Calculated properties

Formula & Space group & System & Method & Remark & Result \\
\hline
Pd2CuIn & P4/mmm, no. 123 & - & r²SCAN & - & lattice constant a 4.059 Å; lattice constant c 3.702 Å \\
In2Ga3Al2Sb7 & Imm2, no. 44 & - & r²SCAN & - & lattice constant a 4.435 Å; lattice constant b 4.438 Å; lattice constant c 43.77 Å \\
Pb4SeTe3 & Pm & Sn substituting for Pb (site 3 of 4), 1 in 16 & r²SCAN & - & lattice constant a 7.721 Å; lattice constant b 4.455 Å; lattice constant c 8.069 Å; mean distance from the doped site to its 6 nearest neighbours 3.250 Å; change in volume per atom -0.144 % \\
ilmenite cadmium metastannate & - & Sc-on-Sn substitution (Sc(Sn)), 1 out of 8 & r²SCAN & - & lattice constant a 5.481 Å; lattice constant c 14.96 Å; mean distance from the doped site to its 6 nearest neighbours 2.125 Å; change in volume per atom -0.221 % \\
NdBi2O4I & P4/mmm, no. 123 & La-on-Nd substitution (La(Nd)), 1 out of 4 & PBEsol & - & lattice constant a 3.956 Å; lattice constant c 9.527 Å; mean distance from the doped site to its 8 nearest neighbours 2.481 Å; change in volume per atom 0.689 % \\
Pt2Si3 & P63/mmc, no. 194 & Fe-on-Si substitution (Fe(Si)) (6-fold site), with 16.7% iron & r²SCAN & - & lattice constant a 3.914 Å; lattice constant c 12.01 Å; mean distance from the doped site to its 6 nearest neighbours 2.646 Å; change in volume per atom 0.219 % \\
Co2Ag3Cu3 & C2/m, no. 12 & - & PBEsol & - & lattice constant a 4.620 Å; lattice constant b 2.662 Å; lattice constant c 17.35 Å; density 9.880 g/cm³; mean distance to the nearest neighbour 2.598 Å; mean distance from Co to its 12 nearest neighbours 2.633 Å \\
CaPt3PdB & P6/mmm, no. 191 & Cu-on-Pd substitution (Cu(Pd)), 1 out of 6 & r²SCAN & - & lattice constant a 5.453 Å; lattice constant c 7.504 Å; mean distance from the doped site to its 6 nearest neighbours 2.694 Å; change in volume per atom -0.546 % \\
TaSn2SSe5 & P3m1, no. 156 & Ga-on-Sn substitution (Ga(Sn)) (next to 6 Se), 1 out of 8 & r2SCAN+D3(BJ) & - & lattice constant a 3.667 Å; lattice constant c 18.45 Å; mean distance from the doped site to its 6 nearest neighbours 2.590 Å; change in volume per atom -1.610 % \\
Ru2BiO6 & P-31m & - & r²SCAN & - & lattice constant a 5.236 Å; lattice constant c 4.753 Å \\
Mg6ZnGa & I4/mmm, no. 139 & - & r²SCAN & doubtful: the k-mesh, or the interpolation on it, may be too coarse & lattice constant a 4.564 Å; lattice constant c 15.68 Å \\
Au2Sn3 & R-3c & - & r²SCAN & - & lattice constant a 7.287 Å; lattice constant c 16.27 Å; density 9.987 g/cm³; mean distance to the nearest neighbour 2.714 Å; shortest distance between two atoms 2.714 Å \\
K2TiSnO6 & P4mm, no. 99 & In-on-Sn substitution (In(Sn)), 1 out of 4 & r²SCAN & - & lattice constant a 3.742 Å; lattice constant c 11.38 Å; mean distance from the doped site to its 5 nearest neighbours 2.092 Å; change in volume per atom 1.008 % \\
RbK2Mn2F7 & I4/mmm, no. 139 & Al-on-Mn substitution (Al(Mn)), 1 out of 4 & r²SCAN & not the ground state & lattice constant a 4.209 Å; lattice constant c 21.37 Å; mean distance from the doped site to its 6 nearest neighbours 1.824 Å; change in volume per atom -0.857 % \\
Sc6Al2O & Fm-3m, no. 225 & Se-on-O substitution (Se(O)), 1 out of 4 & r²SCAN & - & lattice constant a 8.955 Å; mean distance from the doped site to its 6 nearest neighbours 2.491 Å; change in volume per atom 4.351 % \\
Pd5Se4 & P21/c, no. 14 & - & PBEsol & - & lattice constant a 6.618 Å; lattice constant b 4.580 Å; lattice constant c 11.07 Å; density 8.579 g/cm³; mean distance to the nearest neighbour 2.422 Å; β of the conventional cell 101.9 ° \\
LiCdInTe3 & P1, no. 1 & - & HSE06 & - & lattice constant a 15.17 Å; lattice constant b 4.558 Å; lattice constant c 6.492 Å; density 5.047 g/cm³; mean distance to the nearest neighbour 2.762 Å; mean distance from Te to its 4 nearest neighbours 2.803 Å \\
TaW3S2Se6 & P3m1, no. 156 & As-on-S substitution (As(S)) (site 2 of 2), 1 out of 6 & r2SCAN+D3(BJ) & - & lattice constant a 3.316 Å; lattice constant c 25.57 Å; mean distance from the doped site to its 3 nearest neighbours 2.535 Å; change in volume per atom 0.292 % \\
RbLiZnO2 & C2/m, no. 12 & S-on-O substitution (S(O)) (3-fold site), with 8.33% sulfur & HSE06 & - & lattice constant a 10.90 Å; lattice constant b 3.460 Å; lattice constant c 8.730 Å; mean distance from the doped site to its 3 nearest neighbours 2.395 Å; change in volume per atom 6.404 % \\
LaIr3Ni2 & P6/mmm, no. 191 & - & r²SCAN & - & lattice constant a 5.277 Å; lattice constant c 4.032 Å \\
LaLuNb2O8 & P2, no. 3 & - & HSE06 & - & lattice constant a 5.164 Å; lattice constant b 5.571 Å; lattice constant c 5.360 Å \\
Sn3SiO8 & C222, no. 21 & - & r²SCAN & - & lattice constant a 5.469 Å; lattice constant b 9.745 Å; lattice constant c 5.500 Å; density 5.803 g/cm³; mean distance to the nearest neighbour 1.902 Å; mean distance from O to its nearest neighbour 1.876 Å \\
Pb3O4 (red lead) & Pbam, no. 55 & Sr-on-Pb substitution (Sr(Pb)) (site 1 of 2), 1 out of 12 & PBEsol & - & lattice constant a 6.459 Å; lattice constant b 10.26 Å; lattice constant c 3.510 Å; mean distance from the doped site to its 6 nearest neighbours 2.458 Å; change in volume per atom -0.049 % \\
AuAl & Pnma, no. 62 & - & r²SCAN & doubtful: the cell's symmetry or starting geometry may have kept it from a lower structure & lattice constant a 6.176 Å; lattice constant b 3.547 Å; lattice constant c 6.298 Å \\